Simulation summary

transition-state theory on r2SCAN+rVV10 with PBEsol's prefactor predicts that an isolated Al adatom at an W-alloyed A-type step edge on Al(111) (W in alternate edge sites) (remark: this method missed its lab check on barriers; the search for paths was incomplete; the adatom is metastable, as it's lower once it enters or rearranges the surface; probably depends on the cell's size; the slab's magnetism may be an artefact; the added element's arrangement is assumed) has a per-path rate constant for hopping along the foot of the step at 25 °C of 4.9e-05 s⁻¹, a per-path rate constant for hopping along the foot of the step at 100 °C of 0.13 s⁻¹, a per-path rate constant for hopping along the foot of the step at 250 °C of 1100 s⁻¹ and a per-path rate constant for hopping along the foot of the step at 400 °C of 170000 s⁻¹.